Calculated properties

Cu2ZnSnSe3S in Cm
functional: PBEsol
mean density of states in a window of roughly ±0.4 eV centred on E_F: 0.194 states/eV per atom
maximum zone-centre vibrational frequency of the computational cell: 294.0 cm^-1
Cu2ZnSnS4–Cu2ZnSnSe4 mixing energy (P-42m endmembers as reference): 4.088 meV per atom

Ga3AlP2Sb2 in Cmm2, on the lattice of Ga3AlP2As2
functional: HSE06
calculated band gap: 0.98 eV

NaGaGeSe4 in I-4
functional: PBEsol
mean atomic volume: 27.3 Å³/atom

InGa2BP4 in Pm, on the lattice of InGa2BAs4
functional: HISS
calculated smallest direct gap: 1.327 eV

ordered Cd0.75Hg0.25S in R3m
functional: r2SCAN0
calculated band gap: 2.34 eV

germanium diphosphide (GeP2) in Pa-3
functional: r2SCAN
mean atomic volume: 17.7 Å³/atom

Os6AlSi in P4/mmm
functional: MS-PBEl
mean atomic volume: 13.8 Å³/atom

Zn3Se2Te in P3m1
functional: PBEsol
remark: without LO-TO splitting
highest-frequency Γ mode without LO–TO splitting: 237 cm^-1